Relaxed structures from a DFT study of these cases:
- a 2-atom Sb cluster on monolayer 1T-HfS2
- a single Sb adatom on monolayer 1T-HfS2
- a 3-atom Sb cluster on monolayer 1T-HfS2
- a 4-atom Sb cluster on monolayer 1T-HfS2
- a 5-atom Sb cluster on monolayer 1T-HfS2
- a 6-atom Sb cluster on monolayer 1T-HfS2

They can include metastable forms and reference structures, such as a clean host or a free molecule. Learned potentials proposed many of the starting structures, and made any amorphous part.

A slab (Hf16S32Sb3), relaxed in rev-vdW-DF2:
51
Lattice="14.5171 0 0 7.2586 12.5722 0 0 0 21.3752" pbc="T T F"
S 14.476 8.378 1.925
S 16.314 11.562 1.925
S 3.646 2.091 1.997
S 7.262 2.11 2.019
S 14.509 2.1 1.986
S 10.878 2.155 1.964
S 5.49 5.218 1.989
S 9.071 5.24 2.032
S 12.645 5.217 1.964
S 16.345 5.24 1.959
S 7.299 8.352 1.988
S 10.877 8.371 2.018
S 18.143 8.383 1.99
S 9.086 11.513 1.996
S 12.698 11.527 2.006
S 19.966 11.513 1.959
Hf 10.894 0.067 3.334
Hf 14.462 6.247 3.332
Hf 16.254 9.474 3.288
Hf 1.819 3.14 3.422
Hf 3.69 6.248 3.38
Hf 5.507 9.395 3.38
Hf 7.263 12.57 3.421
Hf 3.627 0.002 3.454
Hf 7.25 0.014 3.456
Hf 5.446 3.129 3.476
Hf 9.069 3.148 3.49
Hf 12.706 3.141 3.463
Hf 7.281 6.273 3.502
Hf 10.881 6.288 3.49
Hf 9.087 9.434 3.475
Hf 12.686 9.43 3.456
S 16.312 7.362 4.812
S 18.112 10.479 4.812
S 5.448 1.038 4.926
S 9.109 1.012 4.887
S 12.682 1.022 4.877
S 1.801 1.056 4.89
S 3.614 4.213 4.889
S 7.256 4.182 4.947
S 10.902 4.183 4.929
S 14.529 4.222 4.877
S 5.419 7.348 4.887
S 9.079 7.341 4.947
S 12.751 7.32 4.886
S 7.232 10.479 4.888
S 10.898 10.478 4.925
S 14.55 10.458 4.874
Sb 15.96 6.952 7.305
Sb 18.297 10.986 7.305
Sb 17.187 8.935 8.649

A slab (Hf16S32Sb4, net moment 2 μB), relaxed in r2SCAN+rVV10:
52
Lattice="14.534 0 0 7.267 12.5868 0 0 0 21.4" pbc="T T F"
S 3.628 2.093 2.002
S 7.274 2.092 2.001
S 10.907 2.097 2.012
S 14.531 2.097 2.013
S 5.45 5.231 1.955
S 9.108 5.237 1.985
S 12.718 5.245 2.019
S 16.331 5.237 1.989
S 7.276 8.414 1.98
S 10.91 8.392 2.012
S 14.53 8.391 2.015
S 18.16 8.412 1.986
S 9.089 11.545 2.006
S 12.719 11.538 2.016
S 16.348 11.541 2.007
S 19.986 11.537 2.004
Hf 3.631 0.001 3.447
Hf 7.268 0.001 3.448
Hf 1.817 3.147 3.442
Hf 5.451 3.149 3.421
Hf 9.084 3.149 3.439
Hf 7.271 6.295 3.371
Hf 18.164 6.293 3.379
Hf 5.45 9.435 3.431
Hf 9.086 9.439 3.438
Hf 16.348 9.44 3.444
Hf 7.267 12.585 3.445
Hf 18.167 12.585 3.444
Hf 12.717 3.146 3.456
Hf 10.899 6.297 3.453
Hf 14.534 6.295 3.455
Hf 12.717 9.442 3.454
S 5.451 7.304 4.827
S 12.716 1.043 4.889
S 1.815 1.05 4.885
S 5.449 1.062 4.877
S 9.084 1.052 4.883
S 3.64 4.211 4.857
S 7.259 4.214 4.853
S 10.892 4.196 4.887
S 14.539 4.194 4.889
S 9.057 7.336 4.868
S 12.715 7.342 4.893
S 16.373 7.334 4.871
S 7.268 10.481 4.875
S 10.895 10.488 4.887
S 14.536 10.49 4.889
S 18.166 10.483 4.879
Sb 5.511 6.013 7.84
Sb 20.069 9.741 8.031
Sb 7.451 7.834 8.579
Sb 18.202 7.857 8.757

A slab (Hf16S32Sb4, net moment 0.5 μB), relaxed in r2SCAN+rVV10:
52
Lattice="14.534 0 0 7.267 12.5868 0 0 0 21.4" pbc="T T F"
S 7.274 2.135 1.946
S 12.697 11.526 1.95
S 16.385 11.527 1.944
S 3.617 2.106 1.988
S 10.912 2.104 2.016
S 14.528 2.094 2.026
S 12.71 5.242 2.026
S 16.357 5.248 2.03
S 5.45 5.282 2.003
S 9.078 5.258 2.024
S 7.266 8.39 2.042
S 10.867 8.371 1.992
S 14.532 8.373 1.986
S 18.201 8.371 2
S 9.05 11.52 1.994
S 19.993 11.527 2.024
Hf 7.298 0.02 3.309
Hf 10.905 -0.001 3.439
Hf 5.451 3.179 3.372
Hf 9.086 3.151 3.44
Hf 12.686 9.431 3.376
Hf 16.38 9.423 3.366
Hf 10.88 12.566 3.38
Hf 14.532 0.001 3.47
Hf 1.815 3.142 3.452
Hf 12.714 3.145 3.466
Hf 3.631 6.291 3.481
Hf 7.276 6.297 3.481
Hf 10.901 6.291 3.471
Hf 14.53 6.293 3.452
Hf 5.458 9.445 3.481
Hf 9.082 9.44 3.475
S 5.473 1.03 4.806
S 9.048 1.028 4.843
S 14.529 10.517 4.803
S 1.844 1.039 4.883
S 12.706 1.043 4.905
S 3.658 4.173 4.884
S 7.252 4.17 4.884
S 10.89 4.189 4.906
S 14.54 4.2 4.895
S 5.447 7.341 4.915
S 9.088 7.343 4.921
S 12.723 7.371 4.883
S 16.343 7.376 4.882
S 7.27 10.493 4.921
S 10.93 10.505 4.865
S 18.137 10.486 4.882
Sb 5.557 1.269 7.549
Sb 14.806 10.42 7.519
Sb 8.177 0.489 8.098
Sb 12.25 11.233 8.287

A slab (Hf16S32Sb4), relaxed in r2SCAN+rVV10:
52
Lattice="14.534 0 0 7.267 12.5868 0 0 0 21.4" pbc="T T F"
S 3.63 2.094 2.005
S 7.27 2.093 2.006
S 10.904 2.098 2.011
S 14.531 2.1 2.01
S 5.45 5.229 1.966
S 9.102 5.237 1.989
S 12.718 5.244 2.018
S 16.332 5.238 1.989
S 7.279 8.406 1.98
S 10.908 8.391 2.01
S 14.529 8.391 2.012
S 18.154 8.406 1.982
S 9.089 11.542 2.004
S 12.717 11.537 2.015
S 16.347 11.542 2.008
S 19.983 11.544 1.996
Hf 3.632 0.001 3.448
Hf 7.268 0.001 3.449
Hf 1.818 3.148 3.444
Hf 5.45 3.148 3.433
Hf 9.083 3.148 3.443
Hf 7.268 6.295 3.383
Hf 18.165 6.295 3.385
Hf 5.45 9.437 3.421
Hf 9.084 9.439 3.437
Hf 16.35 9.439 3.442
Hf 7.267 12.585 3.438
Hf 18.168 12.585 3.443
Hf 12.717 3.146 3.453
Hf 10.899 6.295 3.451
Hf 14.535 6.295 3.453
Hf 12.717 9.441 3.452
S 5.45 7.322 4.828
S 1.814 1.05 4.882
S 12.719 1.043 4.886
S 5.45 1.058 4.881
S 9.086 1.051 4.885
S 3.639 4.214 4.863
S 7.262 4.214 4.862
S 10.895 4.196 4.887
S 14.539 4.195 4.887
S 9.062 7.337 4.869
S 12.716 7.341 4.89
S 16.372 7.336 4.872
S 7.263 10.482 4.869
S 10.895 10.488 4.885
S 14.538 10.488 4.887
S 18.174 10.481 4.874
Sb 5.495 6.119 7.874
Sb 20.049 9.899 8.068
Sb 7.443 7.973 8.564
Sb 18.155 7.984 8.711

A slab (Hf16S32Sb4), relaxed in r2SCAN+rVV10:
52
Lattice="14.534 0 0 7.267 12.5868 0 0 0 21.4" pbc="T T F"
S 3.634 2.078 1.972
S 7.283 2.089 1.993
S 10.901 2.096 2.014
S 14.518 2.089 1.992
S 9.087 5.245 2.009
S 12.714 5.245 2.008
S 5.468 5.255 1.972
S 16.334 5.254 1.972
S 7.27 8.395 2.01
S 10.901 8.391 2.013
S 14.532 8.395 2.009
S 18.168 8.409 1.992
S 9.083 11.533 2.009
S 12.719 11.534 2.009
S 16.352 11.538 2.014
S 19.983 11.539 2.013
Hf 0.002 0.001 3.447
Hf 3.633 0.001 3.442
Hf 7.264 0.001 3.447
Hf 1.819 3.148 3.393
Hf 5.449 3.149 3.393
Hf 9.083 3.148 3.447
Hf 12.719 3.149 3.448
Hf 3.633 6.292 3.393
Hf 7.267 6.293 3.442
Hf 10.901 6.294 3.447
Hf 14.534 6.294 3.442
Hf 5.45 9.438 3.446
Hf 9.083 9.441 3.45
Hf 12.717 9.441 3.449
Hf 16.349 9.439 3.447
Hf 10.9 0 3.452
S 3.633 4.195 4.814
S 1.82 1.067 4.868
S 5.446 1.068 4.868
S 9.08 1.05 4.886
S 12.721 1.05 4.886
S 7.249 4.189 4.868
S 10.9 4.195 4.886
S 14.552 4.19 4.869
S 5.435 7.33 4.868
S 9.08 7.339 4.884
S 12.72 7.34 4.884
S 16.365 7.329 4.869
S 7.266 10.489 4.886
S 10.901 10.493 4.885
S 14.534 10.489 4.886
S 18.167 10.485 4.886
Sb 2.223 3.389 8.244
Sb 5.046 3.372 8.244
Sb 3.649 5.825 8.246
Sb 3.64 4.193 10.557

A slab (Hf16S32Sb4), relaxed in r2SCAN+rVV10:
52
Lattice="14.534 0 0 7.267 12.5868 0 0 0 21.4" pbc="T T F"
S 3.634 2.098 2.013
S 7.265 2.103 2.007
S 10.899 2.114 1.994
S 14.537 2.104 2.008
S 5.453 5.24 2.007
S 9.084 5.245 2.012
S 12.717 5.245 2.012
S 16.348 5.24 2.007
S 7.28 8.383 1.994
S 10.9 8.391 2.012
S 14.521 8.383 1.995
S 18.167 8.377 1.975
S 9.09 11.537 2.007
S 12.711 11.538 2.007
S 16.338 11.546 1.975
S 19.998 11.545 1.975
Hf 0 0 3.436
Hf 3.633 0 3.449
Hf 7.267 0 3.436
Hf 10.901 -0.001 3.399
Hf 1.817 3.147 3.449
Hf 5.45 3.146 3.449
Hf 9.082 3.146 3.448
Hf 12.717 3.144 3.447
Hf 3.634 6.294 3.437
Hf 7.266 6.293 3.447
Hf 10.901 6.294 3.448
Hf 14.536 6.293 3.447
Hf 5.45 9.44 3.4
Hf 9.082 9.441 3.447
Hf 12.719 9.442 3.447
Hf 16.351 9.44 3.4
S 18.168 10.489 4.82
S 1.811 1.046 4.884
S 5.455 1.046 4.884
S 9.094 1.036 4.868
S 12.707 1.036 4.869
S 3.634 4.202 4.884
S 7.267 4.196 4.887
S 10.9 4.193 4.884
S 14.533 4.195 4.885
S 9.081 7.343 4.885
S 12.719 7.344 4.884
S 5.444 7.357 4.869
S 16.356 7.358 4.868
S 7.25 10.487 4.868
S 10.9 10.488 4.885
S 14.55 10.486 4.869
Sb 18.183 8.864 8.213
Sb 16.756 11.299 8.211
Sb 19.578 11.318 8.209
Sb 18.174 10.496 10.522

A slab (Hf16S32Sb4, net moment 0.8 μB), relaxed in PBEsol:
52
Lattice="14.3895 0 0 7.1948 12.4617 0 0 0 21.1873" pbc="T T F"
S 5.395 5.174 1.896
S 9.05 5.166 1.932
S 16.132 5.168 1.928
S 7.209 8.324 1.921
S 17.969 8.324 1.927
S 19.781 11.466 1.923
S 3.581 2.07 1.96
S 7.212 2.068 1.964
S 10.801 2.084 1.983
S 14.379 2.091 1.974
S 12.587 5.192 1.999
S 10.805 8.299 1.98
S 14.384 8.303 1.985
S 8.995 11.427 1.963
S 12.594 11.418 1.977
S 16.191 11.425 1.979
Hf 7.238 6.203 3.28
Hf 17.942 6.2 3.284
Hf 19.784 9.4 3.307
Hf 3.595 -0.001 3.414
Hf 7.197 -0.001 3.421
Hf 10.789 0.013 3.421
Hf 14.394 0.017 3.401
Hf 1.795 3.108 3.425
Hf 5.396 3.107 3.377
Hf 8.997 3.109 3.428
Hf 12.59 3.118 3.448
Hf 14.379 6.232 3.444
Hf 9.002 9.341 3.402
Hf 12.591 9.35 3.429
Hf 16.182 9.342 3.419
Hf 10.799 6.233 3.452
S 3.616 4.189 4.828
S 7.175 4.193 4.828
S 5.396 7.25 4.75
S 8.939 7.26 4.849
S 16.235 7.251 4.846
S 7.169 10.375 4.832
S 1.796 1.036 4.872
S 8.994 1.038 4.881
S 12.597 1.026 4.88
S 5.394 1.057 4.856
S 10.781 4.153 4.892
S 14.401 4.152 4.888
S 12.591 7.274 4.897
S 10.778 10.383 4.87
S 14.4 10.383 4.877
S 18.024 10.368 4.85
Sb 5.481 6.337 7.22
Sb 19.991 9.871 7.625
Sb 7.526 7.984 8.192
Sb 18.087 8.083 8.483

A slab (Hf16S32Sb4, net moment 0.5 μB), relaxed in rev-vdW-DF2:
52
Lattice="14.5171 0 0 7.2586 12.5722 0 0 0 21.3752" pbc="T T F"
S 5.443 5.215 1.938
S 7.279 8.398 1.949
S 19.959 11.546 1.943
S 3.62 2.089 1.995
S 7.268 2.088 1.997
S 10.894 2.106 1.999
S 14.511 2.108 1.996
S 9.115 5.221 1.959
S 12.702 5.24 2.019
S 16.29 5.222 1.96
S 10.902 8.376 2.006
S 14.506 8.377 2.009
S 18.123 8.398 1.953
S 9.084 11.529 1.988
S 12.704 11.52 2.01
S 16.323 11.527 1.996
Hf 7.281 6.274 3.335
Hf 18.123 6.274 3.339
Hf 10.89 0.003 3.427
Hf 14.515 0.004 3.419
Hf 1.813 3.142 3.45
Hf 5.444 3.14 3.426
Hf 9.075 3.142 3.45
Hf 9.077 9.427 3.431
Hf 16.328 9.427 3.441
Hf 19.96 9.451 3.364
Hf 3.626 0 3.453
Hf 7.262 0 3.456
Hf 12.702 3.144 3.463
Hf 10.889 6.288 3.467
Hf 14.515 6.288 3.468
Hf 12.702 9.43 3.466
S 5.445 7.317 4.81
S 1.803 1.044 4.902
S 9.084 1.046 4.906
S 12.705 1.033 4.896
S 5.443 1.062 4.898
S 3.639 4.222 4.868
S 7.249 4.223 4.867
S 10.88 4.189 4.914
S 14.524 4.188 4.914
S 9.031 7.327 4.878
S 12.702 7.334 4.927
S 16.372 7.324 4.882
S 7.239 10.47 4.862
S 10.872 10.475 4.907
S 14.53 10.475 4.911
S 18.171 10.468 4.871
Sb 5.479 6.517 7.482
Sb 20.044 10.207 7.838
Sb 7.465 8.29 8.399
Sb 18.106 8.331 8.511

A slab (Hf16S32Sb4), relaxed in PBEsol:
52
Lattice="14.3895 0 0 7.1948 12.4617 0 0 0 21.1873" pbc="T T F"
S 3.597 2.055 1.927
S 7.212 2.067 1.949
S 14.372 2.067 1.949
S 5.415 5.203 1.927
S 16.169 5.203 1.927
S 17.987 8.327 1.949
S 10.792 2.076 1.971
S 8.997 5.192 1.967
S 12.587 5.192 1.967
S 7.196 8.311 1.967
S 10.792 8.308 1.971
S 14.388 8.311 1.967
S 8.991 11.42 1.967
S 12.593 11.42 1.967
S 16.189 11.423 1.971
S 19.785 11.424 1.971
Hf 0.002 0.002 3.414
Hf 3.597 0.002 3.407
Hf 7.192 0.002 3.414
Hf 10.792 0 3.416
Hf 1.802 3.117 3.356
Hf 5.393 3.118 3.356
Hf 8.991 3.117 3.414
Hf 12.594 3.117 3.414
Hf 3.597 6.227 3.357
Hf 7.194 6.23 3.407
Hf 10.792 6.231 3.413
Hf 14.391 6.23 3.407
Hf 5.396 9.343 3.413
Hf 8.992 9.347 3.415
Hf 12.591 9.347 3.414
Hf 16.188 9.344 3.414
S 1.804 1.061 4.845
S 5.391 1.061 4.844
S 7.173 4.147 4.845
S 14.411 4.147 4.845
S 3.597 4.154 4.793
S 5.379 7.254 4.845
S 16.205 7.254 4.845
S 8.991 1.04 4.861
S 12.594 1.04 4.861
S 10.792 4.153 4.86
S 8.989 7.266 4.858
S 12.595 7.266 4.858
S 7.194 10.385 4.86
S 10.792 10.39 4.858
S 14.39 10.385 4.86
S 17.987 10.382 4.861
Sb 2.186 3.345 8.052
Sb 5.009 3.33 8.051
Sb 3.61 5.782 8.054
Sb 3.602 4.151 10.366

A slab (Hf16S32Sb4), relaxed in rev-vdW-DF2:
52
Lattice="14.5171 0 0 7.2586 12.5722 0 0 0 21.3752" pbc="T T F"
S 3.629 2.072 1.947
S 5.464 5.25 1.947
S 16.312 5.25 1.947
S 7.278 2.084 1.974
S 10.888 2.092 2.001
S 14.497 2.084 1.974
S 9.08 5.238 1.994
S 12.695 5.238 1.994
S 7.262 8.388 1.994
S 10.888 8.382 2.002
S 14.514 8.388 1.994
S 18.146 8.404 1.974
S 9.069 11.518 1.994
S 12.707 11.518 1.994
S 16.334 11.526 2
S 19.959 11.526 2.001
Hf 0.002 0.002 3.446
Hf 3.629 0.002 3.434
Hf 7.256 0.002 3.445
Hf 1.817 3.145 3.379
Hf 5.441 3.145 3.379
Hf 9.071 3.144 3.446
Hf 12.705 3.144 3.446
Hf 3.629 6.283 3.38
Hf 7.258 6.285 3.434
Hf 10.888 6.286 3.449
Hf 14.518 6.286 3.435
Hf 5.443 9.426 3.445
Hf 9.072 9.43 3.45
Hf 12.703 9.43 3.45
Hf 16.332 9.427 3.445
Hf 10.887 0 3.453
S 3.629 4.19 4.816
S 1.821 1.071 4.875
S 5.438 1.071 4.875
S 9.069 1.05 4.9
S 12.707 1.05 4.9
S 7.235 4.185 4.875
S 10.888 4.188 4.898
S 14.541 4.184 4.875
S 5.427 7.316 4.875
S 9.066 7.329 4.896
S 12.71 7.329 4.896
S 16.349 7.316 4.875
S 7.256 10.478 4.898
S 10.888 10.486 4.896
S 14.52 10.478 4.898
S 18.146 10.471 4.9
Sb 2.203 3.375 8.162
Sb 5.053 3.36 8.162
Sb 3.641 5.835 8.164
Sb 3.633 4.188 10.494

A slab (Hf16S32Sb5, net moment 1 μB), relaxed in r2SCAN+rVV10:
53
Lattice="14.534 0 0 7.267 12.5868 0 0 0 21.4" pbc="T T F"
S 3.636 2.104 2.01
S 7.269 2.1 2.018
S 10.901 2.1 2.017
S 14.534 2.104 2.01
S 5.445 5.236 2.001
S 9.086 5.233 1.997
S 12.725 5.238 2.005
S 16.35 5.242 2.01
S 7.263 8.39 1.975
S 10.908 8.389 1.978
S 14.545 8.387 1.996
S 18.157 8.389 1.993
S 12.729 11.548 1.996
S 16.352 11.543 2.013
S 9.086 11.554 1.987
S 19.976 11.55 1.996
Hf 7.262 6.295 3.409
Hf 10.905 6.295 3.413
Hf 14.535 6.296 3.447
Hf 18.166 6.295 3.441
Hf 5.449 9.437 3.41
Hf 9.084 9.44 3.418
Hf 12.718 9.438 3.413
Hf 16.35 9.442 3.442
Hf 7.269 12.585 3.43
Hf 10.899 12.583 3.429
Hf 7.266 -0.001 3.451
Hf 1.817 3.145 3.453
Hf 5.451 3.144 3.456
Hf 9.084 3.146 3.457
Hf 12.715 3.143 3.457
Hf 18.169 12.586 3.451
S 1.816 1.038 4.88
S 5.444 1.043 4.885
S 9.083 1.047 4.891
S 12.722 1.043 4.886
S 3.632 4.2 4.886
S 7.266 4.21 4.881
S 10.9 4.208 4.883
S 14.533 4.198 4.888
S 5.453 7.349 4.862
S 12.71 7.35 4.867
S 16.351 7.344 4.883
S 9.079 7.35 4.853
S 7.266 10.477 4.853
S 10.898 10.478 4.852
S 14.524 10.479 4.877
S 18.176 10.479 4.875
Sb 7.624 7.032 8.095
Sb 10.434 6.992 8.088
Sb 11.289 9.526 8.248
Sb 6.84 9.579 8.245
Sb 9.09 11.135 8.511

A slab (Hf16S32Sb5, net moment 0.9 μB), relaxed in r2SCAN+rVV10:
53
Lattice="14.534 0 0 7.267 12.5868 0 0 0 21.4" pbc="T T F"
S 3.646 2.095 2.009
S 7.285 2.102 2.031
S 10.904 2.107 2.037
S 14.523 2.101 2.023
S 5.494 5.222 1.961
S 9.097 5.235 2.023
S 12.672 5.215 1.977
S 16.358 5.24 1.97
S 7.286 8.392 1.996
S 10.899 8.386 2.017
S 14.525 8.405 1.962
S 18.176 8.396 1.964
S 9.087 11.544 2.015
S 12.726 11.551 2.016
S 16.356 11.593 1.976
S 19.988 11.559 2.01
Hf 3.694 6.257 3.34
Hf 14.475 6.266 3.326
Hf 16.345 9.503 3.338
Hf 1.814 3.139 3.425
Hf 7.284 6.291 3.438
Hf 5.454 9.444 3.404
Hf 9.083 9.444 3.449
Hf 12.712 9.443 3.433
Hf 7.26 0.008 3.471
Hf 10.904 0.013 3.466
Hf 5.461 3.128 3.454
Hf 9.082 3.145 3.485
Hf 12.711 3.135 3.482
Hf 10.888 6.296 3.468
Hf 7.27 12.584 3.459
Hf 10.9 12.585 3.455
S 5.423 7.332 4.842
S 16.342 7.344 4.789
S 5.44 1.048 4.912
S 9.079 1.038 4.917
S 12.715 1.041 4.918
S 1.812 1.059 4.894
S 3.623 4.221 4.856
S 7.251 4.204 4.907
S 10.899 4.2 4.915
S 14.543 4.234 4.871
S 9.071 7.341 4.905
S 12.747 7.327 4.864
S 7.247 10.475 4.885
S 10.902 10.48 4.893
S 14.553 10.458 4.871
S 18.144 10.457 4.86
Sb 15.923 7.437 7.356
Sb 17.463 5.215 8.172
Sb 18.109 9.03 8.176
Sb 5.296 6.776 8.354
Sb 17.825 7.111 10.338

A slab (Hf16S32Sb5, net moment 0.9 μB), relaxed in r2SCAN+rVV10:
53
Lattice="14.534 0 0 7.267 12.5868 0 0 0 21.4" pbc="T T F"
S 3.584 2.073 1.977
S 7.275 2.085 1.961
S 10.953 2.076 1.975
S 14.542 2.096 2.038
S 12.736 5.237 2.012
S 16.348 5.234 2.023
S 5.454 5.253 1.972
S 9.092 5.251 1.968
S 7.271 8.44 1.962
S 10.909 8.407 1.999
S 14.54 8.39 2.014
S 18.171 8.403 2.006
S 12.711 11.539 2.017
S 16.366 11.539 2.013
S 9.081 11.553 2.024
S 19.998 11.551 2.029
Hf 5.395 3.109 3.324
Hf 9.139 3.11 3.336
Hf 7.267 6.37 3.344
Hf 10.906 6.294 3.409
Hf 18.16 6.295 3.424
Hf 12.72 9.438 3.449
Hf 9.091 9.455 3.442
Hf 14.535 12.581 3.431
Hf 12.73 3.143 3.47
Hf 16.336 3.147 3.482
Hf 14.533 6.299 3.458
Hf 16.349 9.44 3.452
Hf 19.972 9.459 3.452
Hf 7.265 12.585 3.485
Hf 10.895 12.574 3.467
Hf 18.171 12.576 3.469
S 7.265 4.185 4.788
S 9.061 7.325 4.847
S 1.82 1.045 4.915
S 12.704 1.048 4.917
S 5.452 1.081 4.862
S 9.068 1.079 4.867
S 3.671 4.184 4.871
S 10.86 4.189 4.864
S 14.527 4.198 4.92
S 5.465 7.324 4.855
S 12.696 7.333 4.886
S 16.358 7.334 4.893
S 7.264 10.471 4.908
S 10.894 10.48 4.906
S 14.528 10.495 4.89
S 18.161 10.481 4.911
Sb 7.176 3.716 7.333
Sb 9.487 5.105 8.192
Sb 5.733 5.995 8.174
Sb 8.089 7.575 8.358
Sb 7.611 5.61 10.346

A slab (Hf16S32Sb5, net moment 1 μB), relaxed in r2SCAN+rVV10:
53
Lattice="14.534 0 0 7.267 12.5868 0 0 0 21.4" pbc="T T F"
S 3.633 2.101 2.024
S 7.267 2.1 2.023
S 10.901 2.101 2.018
S 14.535 2.103 2.018
S 5.448 5.227 1.988
S 9.09 5.231 1.996
S 12.718 5.238 2.004
S 16.345 5.232 2.002
S 7.28 8.395 1.965
S 10.911 8.395 1.986
S 14.526 8.394 1.99
S 18.153 8.392 1.969
S 12.717 11.547 2.015
S 16.343 11.548 2.005
S 9.092 11.55 2.002
S 19.984 11.555 1.993
Hf 3.637 6.292 3.408
Hf 7.263 6.294 3.402
Hf 10.901 6.299 3.429
Hf 14.533 6.298 3.433
Hf 5.449 9.425 3.388
Hf 9.082 9.433 3.423
Hf 12.716 9.44 3.434
Hf 16.35 9.434 3.427
Hf 7.267 12.583 3.438
Hf 18.168 12.584 3.441
Hf 1.815 3.146 3.461
Hf 5.45 3.141 3.461
Hf 9.085 3.147 3.458
Hf 12.717 3.147 3.461
Hf 10.896 12.584 3.454
Hf 14.538 12.584 3.455
S 5.453 7.351 4.835
S 1.812 1.045 4.892
S 9.089 1.046 4.892
S 12.718 1.04 4.888
S 5.451 1.05 4.895
S 3.636 4.216 4.887
S 7.266 4.219 4.884
S 10.9 4.208 4.887
S 14.534 4.206 4.889
S 9.078 7.347 4.852
S 12.716 7.344 4.874
S 16.356 7.347 4.857
S 7.258 10.472 4.859
S 10.893 10.478 4.878
S 14.54 10.479 4.88
S 18.179 10.471 4.862
Sb 18.569 9.708 8.058
Sb 6.833 9.763 8.061
Sb 17.778 7.143 8.155
Sb 7.724 7.232 8.162
Sb 5.513 5.654 8.461

A slab (Hf16S32Sb5, net moment 1 μB), relaxed in r2SCAN+rVV10:
53
Lattice="14.534 0 0 7.267 12.5868 0 0 0 21.4" pbc="T T F"
S 3.638 2.114 1.993
S 7.27 2.106 2.013
S 10.896 2.103 2.015
S 14.523 2.109 1.994
S 5.45 5.245 2.021
S 9.081 5.244 2.022
S 12.716 5.246 2.016
S 16.351 5.251 2.01
S 7.259 8.378 1.997
S 10.902 8.375 1.986
S 14.54 8.383 2
S 18.167 8.386 2.006
S 9.07 11.542 1.965
S 12.731 11.54 1.974
S 16.356 11.54 1.998
S 19.971 11.541 1.989
Hf 10.904 0 3.439
Hf 1.814 3.143 3.43
Hf 12.72 3.143 3.447
Hf 9.09 9.442 3.402
Hf 12.716 9.439 3.408
Hf 16.353 9.443 3.438
Hf 19.986 9.446 3.432
Hf 7.272 12.581 3.42
Hf 10.903 12.574 3.391
Hf 14.538 12.583 3.434
Hf 5.448 3.144 3.452
Hf 9.081 3.146 3.458
Hf 3.633 6.293 3.459
Hf 7.266 6.295 3.459
Hf 10.901 6.29 3.455
Hf 14.535 6.291 3.452
S 10.895 10.496 4.834
S 1.823 1.038 4.852
S 5.436 1.029 4.872
S 9.079 1.04 4.884
S 12.727 1.041 4.876
S 3.627 4.188 4.886
S 7.263 4.195 4.894
S 10.903 4.198 4.892
S 14.539 4.192 4.884
S 16.349 7.349 4.887
S 5.451 7.353 4.888
S 9.088 7.365 4.883
S 12.716 7.358 4.879
S 7.277 10.495 4.854
S 14.529 10.49 4.863
S 18.17 10.489 4.878
Sb 2.341 0.408 8.093
Sb 12.795 9.885 8.118
Sb 12.363 12.537 8.141
Sb 8.374 10.62 8.175
Sb 10.346 8.733 8.432

A slab (Hf16S32Sb5), relaxed in r2SCAN+rVV10:
53
Lattice="14.534 0 0 7.267 12.5868 0 0 0 21.4" pbc="T T F"
S 19.983 11.53 1.948
S 3.637 2.105 2.016
S 7.263 2.098 2.019
S 10.89 2.121 1.978
S 14.544 2.141 1.958
S 5.443 5.243 2.026
S 9.092 5.247 2.021
S 12.722 5.266 2.019
S 16.345 5.255 2.03
S 7.274 8.375 1.976
S 10.938 8.371 1.993
S 14.526 8.382 2.03
S 18.135 8.366 1.982
S 9.099 11.534 1.969
S 12.724 11.526 2.02
S 16.328 11.525 1.994
Hf 14.536 0.048 3.326
Hf 10.893 0.011 3.371
Hf 12.711 3.163 3.422
Hf 16.357 3.162 3.449
Hf 7.271 6.29 3.446
Hf 9.129 9.41 3.367
Hf 16.333 9.434 3.448
Hf 19.951 9.413 3.353
Hf 10.909 12.584 3.432
Hf 7.267 0.003 3.456
Hf 5.453 3.146 3.462
Hf 9.081 3.149 3.451
Hf 3.631 6.286 3.47
Hf 10.904 6.285 3.475
Hf 14.532 6.292 3.485
Hf 12.725 9.439 3.479
S 12.724 1.032 4.817
S 7.263 10.498 4.807
S 18.193 10.499 4.844
S 1.786 1.028 4.86
S 5.441 1.04 4.897
S 9.111 1.035 4.879
S 3.628 4.192 4.911
S 7.27 4.201 4.899
S 10.908 4.18 4.903
S 14.526 4.176 4.903
S 12.712 7.343 4.921
S 5.455 7.378 4.88
S 9.077 7.369 4.883
S 16.356 7.352 4.912
S 10.871 10.486 4.883
S 14.543 10.491 4.911
Sb 7.245 10.39 7.513
Sb 19.083 10.972 8.046
Sb 0.601 0.477 8.12
Sb 12.389 1.148 8.27
Sb 20.734 11.969 10.25

A slab (Hf16S32Sb5), relaxed in r2SCAN+rVV10:
53
Lattice="14.534 0 0 7.267 12.5868 0 0 0 21.4" pbc="T T F"
S 3.642 2.091 2.012
S 7.279 2.097 2.029
S 10.895 2.104 2.036
S 14.518 2.095 2.015
S 5.488 5.214 1.962
S 9.092 5.228 2.021
S 12.673 5.215 1.979
S 16.349 5.237 1.965
S 7.282 8.388 1.995
S 10.894 8.384 2.013
S 14.521 8.399 1.964
S 18.165 8.394 1.962
S 9.082 11.541 2.017
S 12.721 11.548 2.021
S 16.348 11.589 1.98
S 19.981 11.556 2.008
Hf 3.692 6.259 3.333
Hf 14.476 6.265 3.335
Hf 16.345 9.501 3.341
Hf 16.345 3.139 3.422
Hf 7.286 6.291 3.435
Hf 5.457 9.444 3.401
Hf 12.711 9.441 3.434
Hf 7.26 0.009 3.473
Hf 10.906 0.015 3.465
Hf 5.462 3.129 3.454
Hf 9.085 3.147 3.488
Hf 12.711 3.136 3.479
Hf 10.889 6.296 3.467
Hf 9.084 9.444 3.451
Hf 7.27 12.585 3.459
Hf 10.898 12.585 3.458
S 5.429 7.334 4.837
S 16.35 7.344 4.789
S 9.085 1.041 4.918
S 12.72 1.045 4.917
S 1.816 1.065 4.894
S 5.447 1.053 4.913
S 3.629 4.228 4.856
S 7.255 4.209 4.906
S 10.906 4.204 4.919
S 14.55 4.232 4.871
S 9.074 7.343 4.903
S 12.75 7.333 4.866
S 7.249 10.476 4.888
S 10.908 10.483 4.894
S 14.56 10.463 4.876
S 18.151 10.461 4.859
Sb 15.99 7.444 7.373
Sb 17.547 5.225 8.151
Sb 18.171 9.049 8.168
Sb 5.363 6.802 8.353
Sb 17.874 7.126 10.324
